compound	space group	system	theory	result	experiment
CsGe₂SiP₃	Pmc2₁	-	r2SCAN+rVV10	static relative permittivity 9.0	-
NH₄BF₄	P4̄	-	r2SCAN+rVV10	ρ 1.78 g/cm³; decomposition energy ΔEd (compound minus competing phases) 34 meV/atom; cohesive energy per atom 4.28 eV/atom	NH4BF4 (Pnma): density = 1.85 g/cm³
CaAu₂	Imma	-	r²SCAN	planar-surface αs 40 %; plasmonic figure of merit −ε′/ε″ at 633 nm 0.16; reflectivity at 633 nm 48 %; visible light transmittance of a film 10 nm thick 36 %	-
SrCa2CdO4	Cmmm	-	r²SCAN	conduction-band density of states effective mass 0.347 m₀; lightest principal electron mass 0.345 m₀; largest principal value of the conduction-band effective mass tensor 0.359 m₀; energy separation to the next conduction band at the CBM 1.16 eV; hole density-of-states effective mass 4.673 m₀; effective hole mass mh* along the direction of smallest mass 0.851 m₀	-
CsCdAuSe2	Cmme	-	r2SCAN+rVV10	static relative permittivity 9.4	-
KAu₄Cd₂	I4/mmm	-	r²SCAN	V/N 21.0 Å3/atom	-
URuGa2	Cmcm	-	r²SCAN	maximum on-site magnetic moment 1.75 μ_B; μ_0M_s 0.35 T; magnitude of the spin polarization at the Fermi level 15 %; energy of the lowest non-ferromagnetic order relative to the ferromagnetic state 19 meV per magnetic atom	-
Pt₆Si	P4/mmm	-	r²SCAN	magnetic moment 0.00 μ_B/atom	-
PdAlO2	R-3m	-	r²SCAN	E_form -2.23 eV/atom	-
SnBrCl	Pnma	-	HSE06	calculated band gap 3.36 eV	-
Nb₄NiP	I422	-	r2SCAN+rVV10	calculated band gap 0.00 eV	-
LaCdAsO	P4/nmm	start: PBE	GW (G0W0@PBE)	calculated band gap 1.85 eV	-
LiLu₂O₂N	P3̄m1	-	DD-r2SCANH with spin-orbit coupling	calculated band gap 3.95 eV	-
CsPbCl2F	Amm2	-	r2SCAN+rVV10	static relative permittivity 13.8	-
CuIn3I4	I-43m	-	r2SCAN+rVV10	ρ 5.58 g/cm³; decomposition energy ΔEd (compound minus competing phases) 103 meV/atom; cohesive energy per atom 2.61 eV/atom	-
AgScS₂	P3₁21	nonmagnetic calculation	r²SCAN	calculated minimum vertical gap between the valence and conduction bands 1.93 eV	-
LiRhO₃	R3c	-	r²SCAN	magnetic moment 0.40 μ_B/atom	-
SrCaPb	Pnma	element: Sr	a learned potential, harmonic, on a structure that the potential relaxed and DFT didn't	lowest Γ-point optical phonon frequency from a machine-learned potential (negative if imaginary) 50 cm^-1; maximum phonon frequency at Γ from a machine-learned interatomic potential (no NAC) 189 cm^-1; lowest cell-doubling zone-boundary phonon frequency (MLIP, imaginary modes shown as negative) 32 cm^-1; largest imaginary phonon frequency from a machine-learning potential (given as negative, 0 if none) 0 cm^-1; MLIP maximum phonon frequency 195 cm^-1; average phonon frequency from a machine-learning interatomic potential 105 cm^-1	-
Li₂CuTaO₄	P2/c	-	r²SCAN	ρ 6.35 g/cm³; decomposition energy ΔEd (compound minus competing phases) 25 meV/atom; cohesive energy per atom 5.62 eV/atom	-
AuSiP	R3m	-	r2SCAN, of the electrons alone, at long wavelengths	refractive index anisotropy (Δn) 0.127; refractive index n 3.537	-
Ca2YbTl2H2	I4/mmm	-	phonons alone in PBEsol, at 300 K	electron MFP at 300 K 9.8 nm	-
Sr₂Cu₂O₅	Pbam	-	r²SCAN	charge-current spin polarization Pj (majority spin positive) 0.0 %; ħω_p (minimum over directions) 0.81 eV; maximum directional plasma frequency ωp,max 2.18 eV; resistivity–MFP product 56.5 10⁻¹⁶ Ω m²; resistivity–mean free path product along the most favorable axis 30.7 10⁻¹⁶ Ω m²; product of bulk resistivity and mean free path along the least favourable axis 125.2 10⁻¹⁶ Ω m²	-
KVBr₆	C2/c	-	r²SCAN	V/N 29.9 Å3/atom	-
Na₇Ca₅O₄	R3̄m	-	r²SCAN	E_form -1.54 eV/atom	-